SrCu2GaAl2 (Cmcm) | DFT-r2SCAN | intensity reflection coefficient at 450 nm 59 % | intensity reflection coefficient at 550 nm 60 % | intensity reflection coefficient at 633 nm 58 % | intensity reflection coefficient at 650 nm 57 %
trigonal InBa3Te2O9 (P-3m1, No. 164) | DFT-r2SCAN | intensity reflection coefficient at 450 nm 12 % | intensity reflection coefficient at 550 nm 22 % | intensity reflection coefficient at 633 nm 19 % | intensity reflection coefficient at 650 nm 19 %
orthorhombic In4PtRhSr2 (Amm2, No. 38) | DFT-r2SCAN | intensity reflection coefficient at 450 nm 48 % | intensity reflection coefficient at 550 nm 46 % | intensity reflection coefficient at 633 nm 52 % | intensity reflection coefficient at 650 nm 55 %
RhPd2Sb4 (C2/m) | DFT-r2SCAN | intensity reflection coefficient at 450 nm 57 % | intensity reflection coefficient at 550 nm 58 % | intensity reflection coefficient at 633 nm 59 % | intensity reflection coefficient at 650 nm 60 %